Computed values

According to rev-vdW-DF2//r2SCAN+rVV10, the reaction Zr(acnac)2* + Hacnac(g) → Zr(acnac)3* + H* (on O) (acnac = 4-iminopent-2-en-2-olate) at a top Zr atom (originally bonded to 6 O) on bare monoclinic ZrO2(-111) (1.33 nm² cell) (remark: not checked against measurements; a state may be metastable; crowded by its periodic images; the last uptake includes an O atom's return to its site) has a reaction energy ΔE for taking up the ligand of -0.60 eV. According to ωB97M-V//r2SCAN+rVV10, the reaction Al* + F* + NH3(g) → Al(NH2)* + HF(g) at a top Al atom (originally bonded to 6 F) on α-AlF₃(011̄2) at the hexacoordinated surface site (cell area 1.92 nm²) (remark: not checked against measurements) has a reaction energy ΔE for taking up the ligand of 0.44 eV.